Within PBEsol ΔSCF on HSE06 geometries, a Ga atom (bonded to 5 O at 1.82 to 2.03 Å; 4.1 Å from the defect's centre; 2.2 Å into the amorphous InGa3Zn2O8 from the interface) at C on O's site with added H (charge +4; spin moment 1 μB; 1.0 Å into the amorphous InGa3Zn2O8 from the interface) in a stack of amorphous HfO2 on amorphous InGa3Zn2O8 (remark: atoms' shifts narrowly missed their lab check; one small model of the interface; includes a wider rearrangement of the stack; atoms move off their sites; a lower structure may be missing) is found to have an initial-state part of the Ga 2p shift (relative to the mean line inside the amorphous InGa3Zn2O8 without the defect) of 0.05 eV and a final-state (screening) part of the Ga 2p shift (relative to the mean line inside the amorphous InGa3Zn2O8 without the defect) of -0.11 eV.